compound  space group  system  method  surface energy γ [J/m^2]
RuTc3Sc2  #194  (11-23) surface  DFT (r2SCAN)  2.50